{"compound": "TiPt2S2Se4", "space_group": "No. 156", "method": "r2SCAN+D3(BJ)-ATM", "average volume per atom [Å^3/atom]": 21.1}
{"compound": "C4H20Cl6Ir2O6", "space_group": "No. 2", "system": "+3% uniaxial strain along [100], other dimensions held", "method": "HSE12", "calculated smallest valence-to-conduction band gap at the same k-point [eV]": 4.306}